Computed values

crystal, symmetry, system, functional, remark, result, experimental value
cubic IrRh3, Pm-3m, "Rh-site Co, 1 in 24", PBEsol, -, electronic DOS in a window of about ±0.4 eV centered on the Fermi energy 1.249 states/eV per atom; spin polarization near the Fermi level -0.08 %; net magnetic moment of the simulation cell (spin only) 1.743 Bohr magnetons; highest spin magnetic moment among all atomic sites 1.540 Bohr magnetons, -
orthorhombic VW2Si6(001) surface, C222, 6.4 Å film, HSE06, -, electronic DOS in a window of about ±0.2 eV centered on the Fermi energy 0.336 states/eV per atom, -
Pb4CdTe5, -, "(100) film, about 8 Å thick ({322} on the underlying cubic axes), with Se for the outermost Te", PBEsol+D3(BJ), -, VBM depth below vacuum 4.61 eV, -
tetragonal ScTi2Co3(101) surface, P4/mmm, 11.3 Å film, r2SCAN+rVV10, doubtful, electronic DOS in a window of about ±0.2 eV centered on the Fermi energy 0.526 states/eV per atom; spin polarization near the Fermi level 41.59 %; highest spin magnetic moment among all atomic sites 1.458 Bohr magnetons, -
monoclinic HfSn2S6, C2/m, "nanosheet, 2 layers", r2SCAN+D3(BJ), -, cleavage energy Ecl 0.31 J m⁻², -
Ba3AlSb2O9, P-3m1, "S substituting for O (next to 2 Sb), 1 in 18", mBEEF, -, electronic DOS in a window of about ±0.4 eV centered on the Fermi energy 0.065 states/eV per atom, -
Y5CS5, C2/m, -, r2SCAN+SOC, -, E_form -2.13 eV/atom, -
tetragonal CaMnFeSi2(100) surface, I-4m2, 7.7 Å film, HSE06, -, total magnetic moment per atom 1.16 Bohr magnetons per atom, -
tetragonal CaCu6Si2, P4/mmm, "neutral Si-on-Cu antisite defect (6-fold site), 36-atom cell, from the pure elements", SevenNet-0 (machine-learned potential), -, ΔEf -0.01 eV, -
ZrNiAl-type ScRuSi(10-10) surface, -, 5.9 Å film, HSE06, doubtful: it includes the strain energy of another functional's geometry, surface energy per unit area 2.45 J m⁻², -
tetragonal BaRh2B2, I4/mmm, -, LAK, -, electronic DOS in a window of about ±0.4 eV centered on the Fermi energy 0.266 states/eV per atom, -
tetragonal Ta2V2GeSi, P4mm, -, SOGGA, -, electronic DOS in a window of about ±0.4 eV centered on the Fermi energy 0.574 states/eV per atom, -
monoclinic Ag2AuGaF6(010) surface, C2/m, 4.3 Å film, WC, -, E_vac − E_CBM 4.40 eV, -
rhombohedral TiTaC, R3m, "Ta-site Sn (site 1 of 2), 1 in 8", PBEsol, -, electronic DOS in a window of about ±0.4 eV centered on the Fermi energy 0.643 states/eV per atom, -
tetragonal CoCu5Al(100) surface, I4mm, 3.9 Å film, PBEsol, -, total magnetic moment per atom 0.24 Bohr magnetons per atom, -
rhombohedral LaYBi2, R-3m, -, N12, -, electronic DOS in a window of about ±0.4 eV centered on the Fermi energy 0.259 states/eV per atom, -
Nb4Mo3Rh, Pmmm, -, r2SCAN+SOC, -, electronic DOS in a window of about ±0.4 eV centered on the Fermi energy 0.629 states/eV per atom, -
LaNiO3, R-3c, "Ge substituting for Ni, 1 in 8", PBEsol, -, electronic DOS in a window of about ±0.4 eV centered on the Fermi energy 0.338 states/eV per atom, -
trigonal GaAlPAs, P3m1, "neutral Al-on-P antisite defect, 36-atom cell", r2SCAN, -, average outward movement of the atoms coordinating the defect site 0.135 Å; maximum atomic displacement in the host lattice 0.161 Å, -
rhombohedral HfTi2C2(11-20) surface, R-3m, 4.7 Å film, SOGGA, doubtful: it includes the strain energy of another functional's geometry, surface energy per unit area 3.12 J m⁻², -
trigonal In3AlAs2Sb2, P3m1, -, PET-MAD-S 1.6 (machine-learned potential), without LO-TO splitting, highest-frequency Γ mode without LO–TO splitting 356 cm^-1, -
orthorhombic Ir5Co7, Pmm2, -, PBEsol, -, electronic DOS in a window of about ±0.4 eV centered on the Fermi energy 1.177 states/eV per atom; spin polarization near the Fermi level -6.66 %; highest spin magnetic moment among all atomic sites 1.804 Bohr magnetons, -
hexagonal Nb12AlSi5C6, P-62m, -, r2SCAN, -, volumetric mass density 6.696 g/cm³; mean nearest-neighbour distance 2.311 Å; a-axis lattice constant 5.545 Å; c 12.62 Å; average distance from Al to its 12 nearest neighbors 2.976 Å; average distance from Si to its 12 nearest neighbors 2.938 Å, -
monoclinic MgZnSSe, Pm, "Se-site I (site 4 of 4), 1 in 8", HLE16, -, net magnetic moment of the simulation cell (spin only) 1.001 Bohr magnetons; highest spin magnetic moment among all atomic sites 0.192 Bohr magnetons, -
rhombohedral Ba6Ga5N, R-3c, -, r2SCAN, -, a-axis lattice constant 7.901 Å; c 41.95 Å, "a = 7.905, c = 41.965 Å (trigonal)"
ZnIn4P4S, R3m, "(11-20) surface, 8.2 Å film", PBEsol+U, -, VBM depth below vacuum 5.32 eV, -
tetragonal LaZr2Ga2, I4/mmm, -, WC, -, electronic DOS in a window of about ±0.4 eV centered on the Fermi energy 1.147 states/eV per atom, -
orthorhombic Mg3Ir2Cu(100) surface, Cmmm, 6.4 Å film, LDA, doubtful: it includes the strain energy of another functional's geometry, surface energy per unit area 1.97 J m⁻², -
ZnB2C8N8, -, "neutral vacancy on the C sublattice (site 1 of 2) in a sheet, 19-atom cell", GAM, doubtful, VBM depth below vacuum 8.86 eV, -
trigonal MnCoGe, P31m, "neutral vacancy on the Ge sublattice (next to 3 Co and 6 Mn), 27-atom cell", PBEsol+DMFT, -, largest lasting magnetic moment of any d shell in the paramagnetic regime 3.306 Bohr magnetons; largest instantaneous d-shell magnetic moment 3.503 Bohr magnetons, -
orthorhombic Ti5Ge(100) surface, Cmmm, 7.8 Å film, LDA, -, electronic DOS in a window of about ±0.2 eV centered on the Fermi energy 1.368 states/eV per atom, -
hexagonal BeZn2STe2(10-10) surface, P63mc, 6.9 Å film, r2SCAN+rVV10+SOC, doubtful: it includes the strain energy of another functional's geometry, surface energy per unit area 0.38 J m⁻², -